Computed values

Compound & Symmetry & Method & Remark & TiNb₅Co₆–TiNb₅Ni₆ mixing energy (Immm endmembers as reference) [meV per atom] \\
\hline
TiNb₅CoNi₅ & Imm2 & PET-OMat-S (machine-learned potential) & doubtful: the cell and its end members may not have kept one structure & 1.644 \\